First-principles data

OH-terminated disordered RuO2 layer on Ru(0001) at 3.8 OH/nm², modelling native ruthenium oxide, reaction [C6H6N]* + Ru(tmm)(CO)3 → [C6H6N]Ru(tmm)(CO)2* + CO (Ru(tmm)(CO)3 = tricarbonyl(trimethylenemethane)ruthenium) at a full inhibitor layer of aniline (bound by aniline + OH* → C6H6N* + H2O; 3.8 per nm²), less one molecule per cell,, 1.57 nm² periodic slab model by r2SCAN+rVV10 (remark: not checked against measurements; a spectator ligand has slipped on or left its metal; from a constrained structure, not a true saddle; one patch of a glass that a learned potential made; the true top may be higher) => transition-state energy (relative to the separated reactants) 1.90 eV, activation barrier (from the adsorbed state) 2.82 eV